We ran r2SCAN+rVV10 shifted to the HSE06 gap on BiCsMnSe₃ (No. 63) and found that its onset of direct absorption at 10 per μm is 2.81 eV.